Crystal	Space group	Case	Theory	Remark	Result
Se	P3_121, No. 152	ε_biax = +3% in the (0001) plane, all other strains zero	PBE+D3(BJ)	-	min. optical phonon freq. at Γ (imag. as negative) 113.1 cm⁻¹
InAlAs2	P-3m1	on the lattice of GaAlAs2	optB88-vdW	-	min. optical phonon freq. at Γ (imag. as negative) 96.81 cm⁻¹
Hf1 N3 Zr2	P-3m1, No. 164	-	PET-OMAD-S (machine-learned potential)	-	min. optical phonon freq. at Γ (imag. as negative) 122.7 cm⁻¹
Cu1 Ni1 Rh2	Cm, No. 8	-	PET-OMat-S (machine-learned potential)	-	min. optical phonon freq. at Γ (imag. as negative) 100.5 cm⁻¹
In6 P1 Sb5	P-4m2, No. 115	-	PET-OMat-S (machine-learned potential)	-	min. optical phonon freq. at Γ (imag. as negative) 29.56 cm⁻¹
TaNbRu2	P4/mmm	-	AM05	-	min. optical phonon freq. at Γ (imag. as negative) 109.9 cm⁻¹
Fe1 Mn3 Te4	C2/m, No. 12	-	MACE-MPA-0 (machine-learned potential)	-	min. optical phonon freq. at Γ (imag. as negative) 24.27 cm⁻¹
C2 Mo1 Ta1	P4/mmm, No. 123	-	PBEsol	-	min. optical phonon freq. at Γ (imag. as negative) 144.7 cm⁻¹
BaFe2HfO6	R3	-	PBE	-	min. optical phonon freq. at Γ (imag. as negative) 111.3 cm⁻¹
Hf1 Mo2 Nb1	P2/m, No. 10	-	PBEsol	-	min. optical phonon freq. at Γ (imag. as negative) 120.0 cm⁻¹
Cd1 Se1 Te3 Zn3	P3m1, No. 156	under 4.5 GPa pressure	PBEsol	-	min. optical phonon freq. at Γ (imag. as negative) 18.96 cm⁻¹
Na1 S3 Ta1	R3c, No. 161	-	r2SCAN	-	min. optical phonon freq. at Γ (imag. as negative) 69.97 cm⁻¹; mean high-frequency relative permittivity 9.923; zero-frequency electronic refractive index (directional average) 3.150
Ca2 Ga1 O6 Os1	Fm-3m, No. 225	-	PBEsol	not the ground state	min. optical phonon freq. at Γ (imag. as negative) -225.4 cm⁻¹
B1 C2 Ga2	I4/mmm, No. 139	-	PBEsol	-	min. optical phonon freq. at Γ (imag. as negative) -122.7 cm⁻¹
Co1 In1 Se1 Te1	P3m1, No. 156	-	PET-OMat-S (machine-learned potential)	-	min. optical phonon freq. at Γ (imag. as negative) 42.25 cm⁻¹
Ga1 In1 Sb2	P3m1, No. 156	-	PET-OMAD-S (machine-learned potential)	-	min. optical phonon freq. at Γ (imag. as negative) 33.92 cm⁻¹
LaAgOS	P3m1	-	PBE	-	min. optical phonon freq. at Γ (imag. as negative) 14.85 cm⁻¹
tetragonal SiS2	I-42d	+1.6% biaxial strain in the (001) plane, other dimensions held	PET-OMAD-S (machine-learned potential)	-	min. optical phonon freq. at Γ (imag. as negative) 108.0 cm⁻¹
1T-PtTe2	-	ε_biax = +2% in the (10-10) plane, all other strains zero	rev-vdW-DF2	-	min. optical phonon freq. at Γ (imag. as negative) 100.0 cm⁻¹
C3 N1 Ti4	Pm-3m, No. 221	-	SevenNet-0 (machine-learned potential)	-	min. optical phonon freq. at Γ (imag. as negative) 209.0 cm⁻¹
Ba2CuS3	P-6	-	SevenNet-0 (machine-learned potential)	-	min. optical phonon freq. at Γ (imag. as negative) 46.73 cm⁻¹
Ga4TeSe3	P3m1	-	PET-MAD-S 1.6+D3(BJ) (machine-learned potential)	-	min. optical phonon freq. at Γ (imag. as negative) 18.61 cm⁻¹
calcite-type ScBO3	R-3c	-	PBEsol	-	min. optical phonon freq. at Γ (imag. as negative) 174.2 cm⁻¹
Ni1 Pd1 Zn2	Pmmm, No. 47	+3.6% [100]/[001] shear strain	PET-OMat-S (machine-learned potential)	-	min. optical phonon freq. at Γ (imag. as negative) 124.8 cm⁻¹